Computed values

Within PBEsol on HSE06 geometries, As on the Ga site (AsGa) in zinc-blende gallium(III) arsenide (F-43m) (charge +1, spin 1/2, about Td symmetry, nucleus: As with 3 Ga at 2.47 to 2.48 Å and 1 As at 2.54 Å, with the most spin, mean of 4 alike) (remark: the isotropic part lacks core polarization; in a test radical the isotropic part was over 25% off the all-electron value) is found to have a ⁷⁵As isotropic hyperfine coupling constant a_iso of 121 MHz and an axial hyperfine interaction parameter b for ⁷⁵As (where A∥ = a + 2b) of 46.0 MHz.